Relaxed structures from a DFT study of an adlayer of atomic F on Rh(100)

They can include metastable forms and reference structures, such as a clean host or a free molecule. Learned potentials proposed many of the starting structures, and made any amorphous part.

A slab (FRh80), relaxed in rev-vdW-DF2 with the first 48 atoms held:
81
Lattice="10.7803 0 0 0 10.7803 0 0 0 22.5" pbc="T T F"
Rh 0 0 6
Rh 2.695 0 6
Rh 5.39 0 6
Rh 8.085 0 6
Rh 0 2.695 6
Rh 2.695 2.695 6
Rh 5.39 2.695 6
Rh 8.085 2.695 6
Rh 0 5.39 6
Rh 2.695 5.39 6
Rh 5.39 5.39 6
Rh 8.085 5.39 6
Rh 0 8.085 6
Rh 2.695 8.085 6
Rh 5.39 8.085 6
Rh 8.085 8.085 6
Rh 1.347 1.347 7.906
Rh 4.043 1.347 7.906
Rh 6.738 1.347 7.906
Rh 9.433 1.347 7.906
Rh 1.347 4.043 7.906
Rh 4.043 4.043 7.906
Rh 6.738 4.043 7.906
Rh 9.433 4.043 7.906
Rh 1.347 6.738 7.906
Rh 4.043 6.738 7.906
Rh 6.738 6.738 7.906
Rh 9.433 6.738 7.906
Rh 1.347 9.433 7.906
Rh 4.043 9.433 7.906
Rh 6.738 9.433 7.906
Rh 9.433 9.433 7.906
Rh 0 0 9.811
Rh 2.695 0 9.811
Rh 5.39 0 9.811
Rh 8.085 0 9.811
Rh 0 2.695 9.811
Rh 2.695 2.695 9.811
Rh 5.39 2.695 9.811
Rh 8.085 2.695 9.811
Rh 0 5.39 9.811
Rh 2.695 5.39 9.811
Rh 5.39 5.39 9.811
Rh 8.085 5.39 9.811
Rh 0 8.085 9.811
Rh 2.695 8.085 9.811
Rh 5.39 8.085 9.811
Rh 8.085 8.085 9.811
Rh 1.343 1.345 11.725
Rh 4.042 1.349 11.726
Rh 6.742 1.345 11.725
Rh 9.432 1.348 11.729
Rh 1.343 4.045 11.725
Rh 4.043 4.041 11.726
Rh 6.742 4.045 11.725
Rh 9.432 4.042 11.729
Rh 1.359 6.747 11.745
Rh 4.042 6.735 11.743
Rh 6.725 6.748 11.745
Rh 9.433 6.736 11.728
Rh 1.359 9.423 11.745
Rh 4.043 9.436 11.743
Rh 6.726 9.422 11.745
Rh 9.433 9.434 11.728
Rh 2.689 0.024 13.549
Rh 5.399 0.023 13.549
Rh 2.689 5.367 13.549
Rh 5.399 5.367 13.549
Rh 8.091 0.003 13.555
Rh 10.777 0.004 13.555
Rh 0.002 2.695 13.553
Rh 2.696 2.695 13.55
Rh 5.392 2.695 13.55
Rh 8.086 2.695 13.553
Rh 8.091 5.387 13.555
Rh 10.777 5.386 13.555
Rh 2.631 8.085 13.62
Rh 5.453 8.085 13.618
Rh 8.105 8.085 13.555
Rh 10.763 8.085 13.555
F 4.042 8.087 15.18

A slab (FRh80), relaxed in rev-vdW-DF2 with the first 48 atoms held:
81
Lattice="10.7803 0 0 0 10.7803 0 0 0 22.5" pbc="T T F"
Rh 0 0 6
Rh 2.695 0 6
Rh 5.39 0 6
Rh 8.085 0 6
Rh 0 2.695 6
Rh 2.695 2.695 6
Rh 5.39 2.695 6
Rh 8.085 2.695 6
Rh 0 5.39 6
Rh 2.695 5.39 6
Rh 5.39 5.39 6
Rh 8.085 5.39 6
Rh 0 8.085 6
Rh 2.695 8.085 6
Rh 5.39 8.085 6
Rh 8.085 8.085 6
Rh 1.347 1.347 7.906
Rh 4.043 1.347 7.906
Rh 6.738 1.347 7.906
Rh 9.433 1.347 7.906
Rh 1.347 4.043 7.906
Rh 4.043 4.043 7.906
Rh 6.738 4.043 7.906
Rh 9.433 4.043 7.906
Rh 1.347 6.738 7.906
Rh 4.043 6.738 7.906
Rh 6.738 6.738 7.906
Rh 9.433 6.738 7.906
Rh 1.347 9.433 7.906
Rh 4.043 9.433 7.906
Rh 6.738 9.433 7.906
Rh 9.433 9.433 7.906
Rh 0 0 9.811
Rh 2.695 0 9.811
Rh 5.39 0 9.811
Rh 8.085 0 9.811
Rh 0 2.695 9.811
Rh 2.695 2.695 9.811
Rh 5.39 2.695 9.811
Rh 8.085 2.695 9.811
Rh 0 5.39 9.811
Rh 2.695 5.39 9.811
Rh 5.39 5.39 9.811
Rh 8.085 5.39 9.811
Rh 0 8.085 9.811
Rh 2.695 8.085 9.811
Rh 5.39 8.085 9.811
Rh 8.085 8.085 9.811
Rh 4.04 1.343 11.725
Rh 6.74 1.343 11.725
Rh 1.337 1.36 11.745
Rh 9.443 1.36 11.745
Rh 1.35 4.043 11.743
Rh 4.044 4.043 11.726
Rh 6.736 4.043 11.726
Rh 9.43 4.043 11.743
Rh 1.337 6.726 11.745
Rh 4.04 6.742 11.725
Rh 6.74 6.742 11.725
Rh 9.443 6.726 11.745
Rh 1.349 9.433 11.728
Rh 4.043 9.433 11.729
Rh 6.737 9.433 11.729
Rh 9.431 9.433 11.728
Rh 2.718 2.688 13.549
Rh 8.062 2.688 13.549
Rh 2.718 5.398 13.549
Rh 8.062 5.398 13.549
Rh 5.39 0 13.553
Rh -0.001 2.632 13.619
Rh 5.39 2.695 13.55
Rh 5.39 5.391 13.55
Rh -0.001 5.454 13.619
Rh 0 8.104 13.555
Rh 2.699 8.09 13.555
Rh 5.39 8.085 13.553
Rh 8.082 8.09 13.555
Rh 0 10.762 13.555
Rh 2.699 10.776 13.555
Rh 8.082 10.776 13.555
F 0 4.043 15.18

A slab (FRh80), relaxed in rev-vdW-DF2 with the first 48 atoms held:
81
Lattice="10.7803 0 0 0 10.7803 0 0 0 22.5" pbc="T T F"
Rh 0 0 6
Rh 2.695 0 6
Rh 5.39 0 6
Rh 8.085 0 6
Rh 0 2.695 6
Rh 2.695 2.695 6
Rh 5.39 2.695 6
Rh 8.085 2.695 6
Rh 0 5.39 6
Rh 2.695 5.39 6
Rh 5.39 5.39 6
Rh 8.085 5.39 6
Rh 0 8.085 6
Rh 2.695 8.085 6
Rh 5.39 8.085 6
Rh 8.085 8.085 6
Rh 1.347 1.347 7.906
Rh 4.043 1.347 7.906
Rh 6.738 1.347 7.906
Rh 9.433 1.347 7.906
Rh 1.347 4.043 7.906
Rh 4.043 4.043 7.906
Rh 6.738 4.043 7.906
Rh 9.433 4.043 7.906
Rh 1.347 6.738 7.906
Rh 4.043 6.738 7.906
Rh 6.738 6.738 7.906
Rh 9.433 6.738 7.906
Rh 1.347 9.433 7.906
Rh 4.043 9.433 7.906
Rh 6.738 9.433 7.906
Rh 9.433 9.433 7.906
Rh 0 0 9.811
Rh 2.695 0 9.811
Rh 5.39 0 9.811
Rh 8.085 0 9.811
Rh 0 2.695 9.811
Rh 2.695 2.695 9.811
Rh 5.39 2.695 9.811
Rh 8.085 2.695 9.811
Rh 0 5.39 9.811
Rh 2.695 5.39 9.811
Rh 5.39 5.39 9.811
Rh 8.085 5.39 9.811
Rh 0 8.085 9.811
Rh 2.695 8.085 9.811
Rh 5.39 8.085 9.811
Rh 8.085 8.085 9.811
Rh 1.349 1.349 11.729
Rh 4.048 1.342 11.749
Rh 6.73 1.34 11.75
Rh 9.431 1.35 11.728
Rh 1.345 4.045 11.728
Rh 4.041 4.041 11.729
Rh 6.739 4.04 11.729
Rh 9.434 4.045 11.729
Rh 1.345 6.736 11.729
Rh 4.04 6.74 11.728
Rh 6.74 6.741 11.728
Rh 9.434 6.736 11.729
Rh 1.35 9.431 11.729
Rh 9.43 9.431 11.728
Rh 4.05 9.441 11.75
Rh 6.728 9.442 11.751
Rh 2.671 0 13.558
Rh 8.108 0 13.557
Rh 10.779 0 13.55
Rh 0 2.694 13.555
Rh 2.687 2.703 13.553
Rh 5.391 2.719 13.558
Rh 8.093 2.703 13.554
Rh 0 5.391 13.557
Rh 2.696 5.39 13.555
Rh 5.39 5.392 13.55
Rh 8.084 5.39 13.555
Rh 0 8.087 13.555
Rh 2.688 8.077 13.554
Rh 5.39 8.063 13.557
Rh 8.093 8.078 13.554
Rh 5.392 10.778 13.627
F 5.326 0.084 15.559

A slab (F3Rh80), relaxed in rev-vdW-DF2 with the first 48 atoms held:
83
Lattice="10.7803 0 0 0 10.7803 0 0 0 22.5" pbc="T T F"
Rh 0 0 6
Rh 2.695 0 6
Rh 5.39 0 6
Rh 8.085 0 6
Rh 0 2.695 6
Rh 2.695 2.695 6
Rh 5.39 2.695 6
Rh 8.085 2.695 6
Rh 0 5.39 6
Rh 2.695 5.39 6
Rh 5.39 5.39 6
Rh 8.085 5.39 6
Rh 0 8.085 6
Rh 2.695 8.085 6
Rh 5.39 8.085 6
Rh 8.085 8.085 6
Rh 1.347 1.347 7.906
Rh 4.043 1.347 7.906
Rh 6.738 1.347 7.906
Rh 9.433 1.347 7.906
Rh 1.347 4.043 7.906
Rh 4.043 4.043 7.906
Rh 6.738 4.043 7.906
Rh 9.433 4.043 7.906
Rh 1.347 6.738 7.906
Rh 4.043 6.738 7.906
Rh 6.738 6.738 7.906
Rh 9.433 6.738 7.906
Rh 1.347 9.433 7.906
Rh 4.043 9.433 7.906
Rh 6.738 9.433 7.906
Rh 9.433 9.433 7.906
Rh 0 0 9.811
Rh 2.695 0 9.811
Rh 5.39 0 9.811
Rh 8.085 0 9.811
Rh 0 2.695 9.811
Rh 2.695 2.695 9.811
Rh 5.39 2.695 9.811
Rh 8.085 2.695 9.811
Rh 0 5.39 9.811
Rh 2.695 5.39 9.811
Rh 5.39 5.39 9.811
Rh 8.085 5.39 9.811
Rh 0 8.085 9.811
Rh 2.695 8.085 9.811
Rh 5.39 8.085 9.811
Rh 8.085 8.085 9.811
Rh 4.039 1.349 11.712
Rh 9.437 1.349 11.734
Rh 1.339 4.029 11.731
Rh 6.745 4.026 11.743
Rh 4.055 4.053 11.734
Rh 9.421 4.056 11.744
Rh 1.356 6.739 11.709
Rh 4.055 6.728 11.732
Rh 6.729 6.741 11.722
Rh 9.421 6.727 11.728
Rh 1.34 9.445 11.731
Rh 4.038 9.429 11.714
Rh 6.746 9.446 11.728
Rh 9.437 9.425 11.728
Rh 1.322 1.346 11.754
Rh 6.763 1.345 11.751
Rh 5.363 2.676 13.548
Rh 0.024 5.413 13.541
Rh 2.682 5.394 13.549
Rh 0.015 8.062 13.54
Rh 2.696 8.084 13.55
Rh 5.377 8.105 13.544
Rh 8.084 8.08 13.534
Rh 5.365 10.776 13.548
Rh 0.074 2.714 13.61
Rh 2.714 2.695 13.552
Rh 8.024 2.69 13.6
Rh 5.322 5.392 13.613
Rh 8.137 5.417 13.598
Rh 0.071 10.757 13.605
Rh 2.718 10.777 13.551
Rh 8.014 10.758 13.601
F 9.434 2.774 15.141
F 9.431 10.685 15.14
F 6.733 5.424 15.165

A slab (F3Rh80), relaxed in rev-vdW-DF2 with the first 48 atoms held:
83
Lattice="10.7803 0 0 0 10.7803 0 0 0 22.5" pbc="T T F"
Rh 0 0 6
Rh 2.695 0 6
Rh 5.39 0 6
Rh 8.085 0 6
Rh 0 2.695 6
Rh 2.695 2.695 6
Rh 5.39 2.695 6
Rh 8.085 2.695 6
Rh 0 5.39 6
Rh 2.695 5.39 6
Rh 5.39 5.39 6
Rh 8.085 5.39 6
Rh 0 8.085 6
Rh 2.695 8.085 6
Rh 5.39 8.085 6
Rh 8.085 8.085 6
Rh 1.347 1.347 7.906
Rh 4.043 1.347 7.906
Rh 6.738 1.347 7.906
Rh 9.433 1.347 7.906
Rh 1.347 4.043 7.906
Rh 4.043 4.043 7.906
Rh 6.738 4.043 7.906
Rh 9.433 4.043 7.906
Rh 1.347 6.738 7.906
Rh 4.043 6.738 7.906
Rh 6.738 6.738 7.906
Rh 9.433 6.738 7.906
Rh 1.347 9.433 7.906
Rh 4.043 9.433 7.906
Rh 6.738 9.433 7.906
Rh 9.433 9.433 7.906
Rh 0 0 9.811
Rh 2.695 0 9.811
Rh 5.39 0 9.811
Rh 8.085 0 9.811
Rh 0 2.695 9.811
Rh 2.695 2.695 9.811
Rh 5.39 2.695 9.811
Rh 8.085 2.695 9.811
Rh 0 5.39 9.811
Rh 2.695 5.39 9.811
Rh 5.39 5.39 9.811
Rh 8.085 5.39 9.811
Rh 0 8.085 9.811
Rh 2.695 8.085 9.811
Rh 5.39 8.085 9.811
Rh 8.085 8.085 9.811
Rh 1.34 1.347 11.706
Rh 4.041 1.348 11.709
Rh 6.743 1.347 11.72
Rh 9.434 1.347 11.729
Rh 4.046 4.043 11.726
Rh 6.741 4.043 11.747
Rh 9.423 4.03 11.733
Rh 1.353 4.06 11.727
Rh 4.042 6.737 11.738
Rh 9.434 6.738 11.714
Rh 1.353 9.415 11.728
Rh 4.045 9.433 11.724
Rh 6.74 9.432 11.748
Rh 9.423 9.446 11.733
Rh 1.373 6.738 11.754
Rh 6.71 6.737 11.753
Rh 2.687 0.024 13.533
Rh 5.375 0.019 13.534
Rh 0.019 2.698 13.542
Rh 2.687 2.67 13.534
Rh 5.377 2.675 13.534
Rh 0.018 10.777 13.542
Rh 8.089 2.753 13.611
Rh 2.623 5.367 13.606
Rh 5.457 5.37 13.608
Rh 8.108 5.404 13.553
Rh 10.76 5.391 13.552
Rh 2.626 8.108 13.605
Rh 5.455 8.104 13.606
Rh 8.109 8.071 13.553
Rh 10.76 8.085 13.553
Rh 8.09 10.723 13.611
F 4.038 5.301 15.144
F 4.041 8.174 15.144
F 8.087 1.347 15.174

A slab (F3Rh80), relaxed in rev-vdW-DF2 with the first 48 atoms held:
83
Lattice="10.7803 0 0 0 10.7803 0 0 0 22.5" pbc="T T F"
Rh 0 0 6
Rh 2.695 0 6
Rh 5.39 0 6
Rh 8.085 0 6
Rh 0 2.695 6
Rh 2.695 2.695 6
Rh 5.39 2.695 6
Rh 8.085 2.695 6
Rh 0 5.39 6
Rh 2.695 5.39 6
Rh 5.39 5.39 6
Rh 8.085 5.39 6
Rh 0 8.085 6
Rh 2.695 8.085 6
Rh 5.39 8.085 6
Rh 8.085 8.085 6
Rh 1.347 1.347 7.906
Rh 4.043 1.347 7.906
Rh 6.738 1.347 7.906
Rh 9.433 1.347 7.906
Rh 1.347 4.043 7.906
Rh 4.043 4.043 7.906
Rh 6.738 4.043 7.906
Rh 9.433 4.043 7.906
Rh 1.347 6.738 7.906
Rh 4.043 6.738 7.906
Rh 6.738 6.738 7.906
Rh 9.433 6.738 7.906
Rh 1.347 9.433 7.906
Rh 4.043 9.433 7.906
Rh 6.738 9.433 7.906
Rh 9.433 9.433 7.906
Rh 0 0 9.811
Rh 2.695 0 9.811
Rh 5.39 0 9.811
Rh 8.085 0 9.811
Rh 0 2.695 9.811
Rh 2.695 2.695 9.811
Rh 5.39 2.695 9.811
Rh 8.085 2.695 9.811
Rh 0 5.39 9.811
Rh 2.695 5.39 9.811
Rh 5.39 5.39 9.811
Rh 8.085 5.39 9.811
Rh 0 8.085 9.811
Rh 2.695 8.085 9.811
Rh 5.39 8.085 9.811
Rh 8.085 8.085 9.811
Rh 1.347 1.346 11.714
Rh 4.047 1.348 11.707
Rh 6.737 1.345 11.716
Rh 9.428 1.349 11.707
Rh 1.348 4.036 11.73
Rh 6.737 4.038 11.731
Rh 4.047 4.064 11.746
Rh 9.428 4.064 11.746
Rh 1.348 6.739 11.737
Rh 6.738 6.741 11.729
Rh 1.347 9.439 11.733
Rh 4.03 9.419 11.728
Rh 6.738 9.436 11.716
Rh 9.445 9.421 11.728
Rh 4.029 6.729 11.769
Rh 9.446 6.729 11.768
Rh 2.707 0.025 13.539
Rh 5.396 0.003 13.546
Rh 8.082 0.003 13.546
Rh 10.772 0.026 13.539
Rh 2.701 2.669 13.539
Rh 5.388 2.671 13.543
Rh 8.089 2.67 13.543
Rh 10.776 2.67 13.539
Rh 5.408 8.11 13.546
Rh 8.07 8.109 13.546
Rh 2.747 5.367 13.612
Rh 5.353 5.386 13.618
Rh 8.123 5.385 13.617
Rh 10.729 5.369 13.613
Rh 2.761 8.108 13.607
Rh 10.713 8.108 13.609
F 1.347 8.179 15.146
F 1.346 5.302 15.16
F 6.736 5.384 15.19

A slab (F3Rh80), relaxed in rev-vdW-DF2 with the first 48 atoms held:
83
Lattice="10.7803 0 0 0 10.7803 0 0 0 22.5" pbc="T T F"
Rh 0 0 6
Rh 2.695 0 6
Rh 5.39 0 6
Rh 8.085 0 6
Rh 0 2.695 6
Rh 2.695 2.695 6
Rh 5.39 2.695 6
Rh 8.085 2.695 6
Rh 0 5.39 6
Rh 2.695 5.39 6
Rh 5.39 5.39 6
Rh 8.085 5.39 6
Rh 0 8.085 6
Rh 2.695 8.085 6
Rh 5.39 8.085 6
Rh 8.085 8.085 6
Rh 1.347 1.347 7.906
Rh 4.043 1.347 7.906
Rh 6.738 1.347 7.906
Rh 9.433 1.347 7.906
Rh 1.347 4.043 7.906
Rh 4.043 4.043 7.906
Rh 6.738 4.043 7.906
Rh 9.433 4.043 7.906
Rh 1.347 6.738 7.906
Rh 4.043 6.738 7.906
Rh 6.738 6.738 7.906
Rh 9.433 6.738 7.906
Rh 1.347 9.433 7.906
Rh 4.043 9.433 7.906
Rh 6.738 9.433 7.906
Rh 9.433 9.433 7.906
Rh 0 0 9.811
Rh 2.695 0 9.811
Rh 5.39 0 9.811
Rh 8.085 0 9.811
Rh 0 2.695 9.811
Rh 2.695 2.695 9.811
Rh 5.39 2.695 9.811
Rh 8.085 2.695 9.811
Rh 0 5.39 9.811
Rh 2.695 5.39 9.811
Rh 5.39 5.39 9.811
Rh 8.085 5.39 9.811
Rh 0 8.085 9.811
Rh 2.695 8.085 9.811
Rh 5.39 8.085 9.811
Rh 8.085 8.085 9.811
Rh 4.03 1.339 11.73
Rh 9.444 1.335 11.744
Rh 1.331 1.359 11.741
Rh 6.755 1.356 11.73
Rh 1.331 4.038 11.727
Rh 4.047 4.041 11.71
Rh 6.755 4.037 11.73
Rh 9.428 4.044 11.727
Rh 1.365 6.744 11.727
Rh 4.047 6.737 11.727
Rh 6.72 6.745 11.73
Rh 9.429 6.74 11.71
Rh 1.364 9.423 11.741
Rh 4.031 9.446 11.745
Rh 6.72 9.425 11.73
Rh 9.445 9.443 11.731
Rh 5.409 0.019 13.546
Rh 2.72 2.717 13.54
Rh 5.376 2.7 13.545
Rh 0.003 5.41 13.54
Rh 2.692 5.372 13.54
Rh 5.394 5.37 13.543
Rh 8.082 5.412 13.543
Rh 8.099 8.082 13.545
Rh 10.756 8.065 13.54
Rh 8.067 10.763 13.546
Rh 2.755 0.024 13.607
Rh 0.056 2.723 13.603
Rh 8.015 2.698 13.613
Rh 2.639 8.059 13.604
Rh 5.46 8.083 13.614
Rh 10.721 10.758 13.608
F 1.348 0.004 15.164
F 9.429 2.726 15.162
F 4.046 8.064 15.163

A slab (F6Rh80), relaxed in rev-vdW-DF2 with the first 48 atoms held:
86
Lattice="10.7803 0 0 0 10.7803 0 0 0 22.5" pbc="T T F"
Rh 0 0 6
Rh 2.695 0 6
Rh 5.39 0 6
Rh 8.085 0 6
Rh 0 2.695 6
Rh 2.695 2.695 6
Rh 5.39 2.695 6
Rh 8.085 2.695 6
Rh 0 5.39 6
Rh 2.695 5.39 6
Rh 5.39 5.39 6
Rh 8.085 5.39 6
Rh 0 8.085 6
Rh 2.695 8.085 6
Rh 5.39 8.085 6
Rh 8.085 8.085 6
Rh 1.347 1.347 7.906
Rh 4.043 1.347 7.906
Rh 6.738 1.347 7.906
Rh 9.433 1.347 7.906
Rh 1.347 4.043 7.906
Rh 4.043 4.043 7.906
Rh 6.738 4.043 7.906
Rh 9.433 4.043 7.906
Rh 1.347 6.738 7.906
Rh 4.043 6.738 7.906
Rh 6.738 6.738 7.906
Rh 9.433 6.738 7.906
Rh 1.347 9.433 7.906
Rh 4.043 9.433 7.906
Rh 6.738 9.433 7.906
Rh 9.433 9.433 7.906
Rh 0 0 9.811
Rh 2.695 0 9.811
Rh 5.39 0 9.811
Rh 8.085 0 9.811
Rh 0 2.695 9.811
Rh 2.695 2.695 9.811
Rh 5.39 2.695 9.811
Rh 8.085 2.695 9.811
Rh 0 5.39 9.811
Rh 2.695 5.39 9.811
Rh 5.39 5.39 9.811
Rh 8.085 5.39 9.811
Rh 0 8.085 9.811
Rh 2.695 8.085 9.811
Rh 5.39 8.085 9.811
Rh 8.085 8.085 9.811
Rh 1.321 1.347 11.734
Rh 4.043 1.347 11.69
Rh 6.763 1.348 11.733
Rh 9.433 1.348 11.706
Rh 1.34 4.023 11.728
Rh 6.746 4.025 11.728
Rh 4.043 4.064 11.73
Rh 9.433 4.069 11.736
Rh 1.356 6.737 11.711
Rh 6.73 6.738 11.711
Rh 4.043 9.412 11.73
Rh 9.433 9.406 11.736
Rh 1.34 9.452 11.728
Rh 6.746 9.451 11.728
Rh 4.042 6.738 11.771
Rh 9.433 6.738 11.763
Rh 2.72 0.022 13.536
Rh 5.368 0.022 13.536
Rh 2.72 2.673 13.536
Rh 5.367 2.674 13.536
Rh 0.067 0.006 13.588
Rh 8.019 0.008 13.589
Rh 0.066 2.688 13.588
Rh 8.018 2.688 13.589
Rh 2.746 5.369 13.607
Rh 5.339 5.371 13.608
Rh 8.125 5.395 13.591
Rh 10.741 5.397 13.592
Rh 2.746 8.106 13.607
Rh 5.339 8.105 13.608
Rh 8.125 8.08 13.591
Rh 10.741 8.08 13.592
F 9.432 2.761 15.118
F 1.346 5.308 15.145
F 6.737 5.308 15.144
F 1.346 8.165 15.145
F 6.737 8.166 15.144
F 9.433 10.713 15.118

A slab (F6Rh80), relaxed in rev-vdW-DF2 with the first 48 atoms held:
86
Lattice="10.7803 0 0 0 10.7803 0 0 0 22.5" pbc="T T F"
Rh 0 0 6
Rh 2.695 0 6
Rh 5.39 0 6
Rh 8.085 0 6
Rh 0 2.695 6
Rh 2.695 2.695 6
Rh 5.39 2.695 6
Rh 8.085 2.695 6
Rh 0 5.39 6
Rh 2.695 5.39 6
Rh 5.39 5.39 6
Rh 8.085 5.39 6
Rh 0 8.085 6
Rh 2.695 8.085 6
Rh 5.39 8.085 6
Rh 8.085 8.085 6
Rh 1.347 1.347 7.906
Rh 4.043 1.347 7.906
Rh 6.738 1.347 7.906
Rh 9.433 1.347 7.906
Rh 1.347 4.043 7.906
Rh 4.043 4.043 7.906
Rh 6.738 4.043 7.906
Rh 9.433 4.043 7.906
Rh 1.347 6.738 7.906
Rh 4.043 6.738 7.906
Rh 6.738 6.738 7.906
Rh 9.433 6.738 7.906
Rh 1.347 9.433 7.906
Rh 4.043 9.433 7.906
Rh 6.738 9.433 7.906
Rh 9.433 9.433 7.906
Rh 0 0 9.811
Rh 2.695 0 9.811
Rh 5.39 0 9.811
Rh 8.085 0 9.811
Rh 0 2.695 9.811
Rh 2.695 2.695 9.811
Rh 5.39 2.695 9.811
Rh 8.085 2.695 9.811
Rh 0 5.39 9.811
Rh 2.695 5.39 9.811
Rh 5.39 5.39 9.811
Rh 8.085 5.39 9.811
Rh 0 8.085 9.811
Rh 2.695 8.085 9.811
Rh 5.39 8.085 9.811
Rh 8.085 8.085 9.811
Rh 4.036 1.328 11.724
Rh 9.439 1.323 11.731
Rh 1.335 1.362 11.728
Rh 6.749 1.361 11.726
Rh 1.335 4.032 11.713
Rh 6.749 4.029 11.726
Rh 4.057 4.052 11.705
Rh 9.42 4.056 11.713
Rh 1.352 6.729 11.712
Rh 4.058 6.749 11.747
Rh 6.734 6.733 11.717
Rh 9.418 6.751 11.745
Rh 1.352 9.434 11.715
Rh 6.733 9.437 11.714
Rh 4.038 9.43 11.768
Rh 9.437 9.428 11.764
Rh 2.708 2.716 13.533
Rh 5.365 2.695 13.527
Rh 0.02 5.384 13.53
Rh 2.685 5.365 13.534
Rh 2.746 0.02 13.607
Rh 5.339 0.02 13.602
Rh 8.127 -0.001 13.592
Rh 0.062 2.72 13.594
Rh 8.04 2.694 13.58
Rh 5.318 5.368 13.596
Rh 8.143 5.389 13.586
Rh 2.736 8.065 13.603
Rh 5.333 8.083 13.6
Rh 8.139 8.083 13.594
Rh 10.742 8.066 13.597
Rh 10.738 10.776 13.598
F 1.347 0.089 15.144
F 6.736 0.111 15.14
F 9.437 2.723 15.143
F 6.734 5.294 15.122
F 6.737 8.089 15.12
F 1.346 8.003 15.153

A slab (F6Rh80), relaxed in rev-vdW-DF2 with the first 48 atoms held:
86
Lattice="10.7803 0 0 0 10.7803 0 0 0 22.5" pbc="T T F"
Rh 0 0 6
Rh 2.695 0 6
Rh 5.39 0 6
Rh 8.085 0 6
Rh 0 2.695 6
Rh 2.695 2.695 6
Rh 5.39 2.695 6
Rh 8.085 2.695 6
Rh 0 5.39 6
Rh 2.695 5.39 6
Rh 5.39 5.39 6
Rh 8.085 5.39 6
Rh 0 8.085 6
Rh 2.695 8.085 6
Rh 5.39 8.085 6
Rh 8.085 8.085 6
Rh 1.347 1.347 7.906
Rh 4.043 1.347 7.906
Rh 6.738 1.347 7.906
Rh 9.433 1.347 7.906
Rh 1.347 4.043 7.906
Rh 4.043 4.043 7.906
Rh 6.738 4.043 7.906
Rh 9.433 4.043 7.906
Rh 1.347 6.738 7.906
Rh 4.043 6.738 7.906
Rh 6.738 6.738 7.906
Rh 9.433 6.738 7.906
Rh 1.347 9.433 7.906
Rh 4.043 9.433 7.906
Rh 6.738 9.433 7.906
Rh 9.433 9.433 7.906
Rh 0 0 9.811
Rh 2.695 0 9.811
Rh 5.39 0 9.811
Rh 8.085 0 9.811
Rh 0 2.695 9.811
Rh 2.695 2.695 9.811
Rh 5.39 2.695 9.811
Rh 8.085 2.695 9.811
Rh 0 5.39 9.811
Rh 2.695 5.39 9.811
Rh 5.39 5.39 9.811
Rh 8.085 5.39 9.811
Rh 0 8.085 9.811
Rh 2.695 8.085 9.811
Rh 5.39 8.085 9.811
Rh 8.085 8.085 9.811
Rh 1.348 1.328 11.727
Rh 6.737 1.329 11.727
Rh 4.043 1.352 11.699
Rh 9.433 1.352 11.699
Rh 1.348 4.034 11.71
Rh 6.737 4.033 11.71
Rh 4.043 4.066 11.726
Rh 9.433 4.066 11.725
Rh 1.348 6.741 11.713
Rh 6.737 6.741 11.713
Rh 4.043 9.407 11.738
Rh 9.433 9.408 11.737
Rh 1.348 9.457 11.742
Rh 6.738 9.457 11.743
Rh 4.043 6.734 11.767
Rh 9.433 6.735 11.766
Rh 0.001 2.692 13.524
Rh 2.694 2.692 13.524
Rh 5.391 2.692 13.524
Rh 8.085 2.692 13.524
Rh 0.041 0.028 13.597
Rh 2.654 0.028 13.597
Rh 5.431 0.027 13.597
Rh 8.044 0.027 13.597
Rh 2.742 5.368 13.597
Rh 5.344 5.368 13.597
Rh 8.132 5.369 13.597
Rh 10.733 5.368 13.598
Rh 2.741 8.082 13.6
Rh 5.344 8.082 13.6
Rh 8.132 8.082 13.6
Rh 10.735 8.082 13.6
F 1.347 5.29 15.144
F 6.737 5.288 15.144
F 1.347 8.146 15.143
F 6.738 8.149 15.142
F 4.043 0.033 15.16
F 9.433 0.033 15.16

A slab (F6Rh80), relaxed in rev-vdW-DF2 with the first 48 atoms held:
86
Lattice="10.7803 0 0 0 10.7803 0 0 0 22.5" pbc="T T F"
Rh 0 0 6
Rh 2.695 0 6
Rh 5.39 0 6
Rh 8.085 0 6
Rh 0 2.695 6
Rh 2.695 2.695 6
Rh 5.39 2.695 6
Rh 8.085 2.695 6
Rh 0 5.39 6
Rh 2.695 5.39 6
Rh 5.39 5.39 6
Rh 8.085 5.39 6
Rh 0 8.085 6
Rh 2.695 8.085 6
Rh 5.39 8.085 6
Rh 8.085 8.085 6
Rh 1.347 1.347 7.906
Rh 4.043 1.347 7.906
Rh 6.738 1.347 7.906
Rh 9.433 1.347 7.906
Rh 1.347 4.043 7.906
Rh 4.043 4.043 7.906
Rh 6.738 4.043 7.906
Rh 9.433 4.043 7.906
Rh 1.347 6.738 7.906
Rh 4.043 6.738 7.906
Rh 6.738 6.738 7.906
Rh 9.433 6.738 7.906
Rh 1.347 9.433 7.906
Rh 4.043 9.433 7.906
Rh 6.738 9.433 7.906
Rh 9.433 9.433 7.906
Rh 0 0 9.811
Rh 2.695 0 9.811
Rh 5.39 0 9.811
Rh 8.085 0 9.811
Rh 0 2.695 9.811
Rh 2.695 2.695 9.811
Rh 5.39 2.695 9.811
Rh 8.085 2.695 9.811
Rh 0 5.39 9.811
Rh 2.695 5.39 9.811
Rh 5.39 5.39 9.811
Rh 8.085 5.39 9.811
Rh 0 8.085 9.811
Rh 2.695 8.085 9.811
Rh 5.39 8.085 9.811
Rh 8.085 8.085 9.811
Rh 4.039 1.347 11.709
Rh 6.724 1.336 11.747
Rh 9.437 1.352 11.703
Rh 1.36 4.025 11.725
Rh 6.725 4.023 11.724
Rh 4.038 4.068 11.739
Rh 9.437 4.065 11.73
Rh 1.343 6.743 11.703
Rh 4.056 6.726 11.747
Rh 6.742 6.737 11.709
Rh 4.055 9.413 11.724
Rh 9.42 9.415 11.725
Rh 1.343 9.455 11.73
Rh 6.742 9.458 11.739
Rh 1.362 1.335 11.75
Rh 9.418 6.725 11.75
Rh 8.103 2.691 13.53
Rh 10.765 2.695 13.534
Rh 0.015 8.085 13.534
Rh 2.677 8.081 13.53
Rh 5.437 0.005 13.592
Rh 8.055 0.023 13.596
Rh 2.633 2.691 13.593
Rh 5.45 2.688 13.587
Rh 2.725 5.413 13.596
Rh 5.344 5.394 13.592
Rh 8.142 5.37 13.602
Rh 10.741 5.388 13.606
Rh 5.33 8.078 13.587
Rh 8.147 8.081 13.593
Rh 0.04 10.778 13.606
Rh 2.639 10.761 13.602
F 4.043 2.76 15.124
F 6.739 5.299 15.138
F 6.737 8.15 15.124
F 4.041 10.69 15.138
F 9.435 0.01 15.17
F 1.344 5.398 15.17
